Computed values

r2SCAN on r2SCAN+rVV10 geometries run on free-standing (101)-oriented anatase TiO2 film (I41/amd, 4 cation layers thick), 2×1 periodicity, 2 × (oxygen exchanged for NH) on each of the two faces per 39 Å² cell (remark: not checked against measurements; these methods wrongly put other TiO2 phases below rutile) finished: energy relative to the bulk rutile (P42/mnm) phase and free NH3 and H2O at 0 K = 395.5 meV per cation, energy of the parent bulk crystal relative to bulk rutile (P42/mnm) = -42.5 meV per cation